Simulation summary

At the r2SCAN meta-GGA level, PdIr5Y6 (Immm) shows an ε2^inter(3 eV) of 8.3 and an ε2^inter(5 eV) of 13.

According to r2SCAN meta-GGA, Mg3Pd2In4 (C2/m) has an ε2^inter(0.5 eV) of 86, an ε2^inter(0.75 eV) of 44, an ε2^inter(1 eV) of 38, an ε2^inter(1.25 eV) of 37, an ε2^inter(1.5 eV) of 32 and an ε2^inter(2 eV) of 20.

At the r2SCAN meta-GGA level, PtIrCa6Sr2 (Fm-3m) shows an ε2^inter(3 eV) of 4.5 and an ε2^inter(5 eV) of 2.6.

According to r2SCAN meta-GGA, CoFe5 (Cmmm) has an ε2^inter(3 eV) of 16 and an ε2^inter(5 eV) of 6.0.

At the r2SCAN meta-GGA level, GaZrMg2 (P4/mmm) shows an ε2^inter(3 eV) of 13 and an ε2^inter(5 eV) of 9.6.

At the r2SCAN meta-GGA level, ZnRu2Mg (P4mm) shows an ε2^inter(0.5 eV) of 16, an ε2^inter(0.75 eV) of 17, an ε2^inter(1 eV) of 23, an ε2^inter(1.25 eV) of 31, an ε2^inter(1.5 eV) of 35 and an ε2^inter(2 eV) of 53.

According to r2SCAN+rVV10, Y2LaCa3Te6 (C2/m) has an ε2^inter(3 eV) of 3.0 and an ε2^inter(5 eV) of 8.9.

According to r2SCAN meta-GGA, Ga2Zn4Ag3 (P3m1) has an ε2^inter(0.5 eV) of 137, an ε2^inter(0.75 eV) of 107, an ε2^inter(1 eV) of 60, an ε2^inter(1.25 eV) of 39, an ε2^inter(1.5 eV) of 33 and an ε2^inter(2 eV) of 22.